Simulation summary

## Ir(111), with a quarter layer of O in fcc hollows (2×2), Cl atom (bonded to Hf, and to Ir of the surface; one of 2 alike) of intact adsorbed HfCl4, coverage 0.98 per nm²
r2SCAN+rVV10 results
bond length Cl-Hf: 2.54 Å
bond length Cl-Ir (to the surface): 2.44 Å
height above the adsorbate-free surface's top heavy atom: 1.2 Å

## hydroxylated monoclinic HfO2(-111), with 2.3 terminal OH and 2.3 bridging OH per nm², Cl atom (bonded to Hf of the surface) of reacted SiCl2 (split into ClSi (on Hf and O) and Cl (on Hf)), coverage 0.76 per nm²
r2SCAN+rVV10 results
remark: other products may be lower
bond length Cl-Hf (to the surface): 2.48 Å
height above the adsorbate-free surface's top heavy atom: 0.9 Å

## amorphous InGaZnO4 with 6.9 OH per nm², Cl atom (in Cl2Hf; bonded to Hf; one of 2 alike) of the adsorbed product of the step O-H* + O-HfCl3* → (O)2HfCl2* + HCl (earlier: HfCl4 binds at O-H and loses Cl as HCl), coverage 0.86 per nm²
r2SCAN+rVV10 results
remark: one small patch, and a learned potential made the glass; the surface is metastable, as it has a lower form; the product may have lower forms
bond length Cl-Hf: 2.35 Å
height above the adsorbate-free surface's top heavy atom: 3.0 Å

## bare monoclinic ZrO2(-111), Cl atom (in Cl3Hf; bonded to Hf) of the adsorbed product of the step HfCl4 → HfCl3* + Cl*, coverage 0.75 per nm²
r2SCAN+rVV10 results
remark: the product may have lower forms
bond length Cl-Hf: 2.32 Å
height above the adsorbate-free surface's top heavy atom: 3.1 Å

## bare alpha-Al2O3 (0001), Cl atom (in Cl2Hf; bonded to Hf, and to Al of the surface; one of 2 alike) of the adsorbed product of the step HfCl3* → HfCl2* + Cl* (earlier: HfCl4 dissociates at its bond to Cl), at a coverage of 0.73/nm²
r2SCAN+rVV10 results
remark: the product may have lower forms
bond length Cl-Hf: 2.52 Å
bond length Cl-Al (to the surface): 2.27 Å
height above the adsorbate-free surface's top heavy atom: 2.5 Å

## (0001) face of ruthenium with 25% of its hcp hollows filled by oxygen in a 2×2 superstructure, Cl atom (in Cl3Hf; bonded to Hf) of the adsorbed product of the step HfCl4 → HfCl3* + Cl*, at a coverage of 0.99/nm²
r2SCAN+rVV10 results
remark: the product may have lower forms
bond length Cl-Hf: 2.35 Å
height above the adsorbate-free surface's top heavy atom: 3.6 Å

## bare RuAl(110) surface, Cl atom (bonded to Hf, and to Ru of the surface; one of 4 alike) of intact adsorbed HfCl4, at a coverage of 1.00/nm²
r2SCAN+rVV10 results
remark: at best metastable, as a reacted form is lower
bond length Cl-Hf: 2.46 Å
bond length Cl-Ru (to the surface): 2.50 Å
height above the adsorbate-free surface's top heavy atom: 2.6 Å

## (101) face of alpha-cristobalite SiO2 carrying 4.9 hydroxyls per square nanometre as single silanols, Cl atom (in Cl3HfMgO; bonded to Hf; accepting an H bond from O; one of 2 alike) of the adsorbed product of the step Mg-O-H* + HfCl4 → Mg-O-HfCl3* + HCl (earlier: MgCp2 binds at O-H and loses Cp as CpH, then H2O replaces the grafted group's Cp with OH, releasing CpH), at a coverage of 0.61/nm²
r2SCAN+rVV10 results
remark: the product may have lower forms
bond length Cl-Hf: 2.36 Å
hydrogen-bond length from H to its acceptor (accepted from O): 2.45 Å
height above the adsorbate-free surface's top heavy atom: 2.1 Å

## fluorinated wurtzite ZnO(10-10), with 11.9 F per nm², Cl atom (in Cl3Hf; bonded to Hf) of reacted HfCl4 (split into Cl3Hf (on F, O and Zn) and Cl (on Zn)), at a coverage of 0.75/nm²
r2SCAN+rVV10 results
remark: the surface is metastable, as it has a lower form; other products may be lower
bond length Cl-Hf: 2.33 Å
height above the adsorbate-free surface's top heavy atom: 2.6 Å

## hydroxylated bixbyite Y2O3(111), with 3.1 bridging OH per nm², Cl atom (in Cl3Hf; bonded to Hf, and to Y of the surface; accepting an H bond from O) of the adsorbed product of the step O-H* + HfCl4 → O-HfCl3* + HCl, coverage 0.52 per nm²
r2SCAN+rVV10 results
remark: the product may have lower forms
bond length Cl-Hf: 2.59 Å
bond length Cl-Y (to the surface): 3.09 Å
hydrogen-bond length from H to its acceptor (accepted from O): 2.49 Å
height above the adsorbate-free surface's top heavy atom: 1.9 Å

## Si3N4(0001) (β phase, NH2: 6.0 nm⁻², NH: 6.0 nm⁻²), Cl atom (bonded to Hf) of intact adsorbed HfCl4, at a coverage of 0.67/nm²
r2SCAN+rVV10 results
bond length Cl-Hf: 2.35 Å
height above the adsorbate-free surface's top heavy atom: 4.7 Å

## Cu(111) (clean surface), Cl atom (bonded to Hf, and to Cu of the surface) of intact adsorbed HfCp2Cl2, at a coverage of 1.14/nm²
r2SCAN+rVV10 results
bond length Cl-Hf: 2.47 Å
bond length Cl-Cu (to the surface): 2.49 Å
height above the adsorbate-free surface's top heavy atom: 2.5 Å

## 2×1-reconstructed Si(100) slab with both atoms of every dimer singly F-terminated, Cl atom (bonded to Hf; one of 4 alike) of intact adsorbed HfCl4, at a coverage of 0.85/nm²
r2SCAN+rVV10 results
remark: at best metastable, as a reacted form is lower
bond length Cl-Hf: 2.30 Å
height above the adsorbate-free surface's top heavy atom: 3.0 Å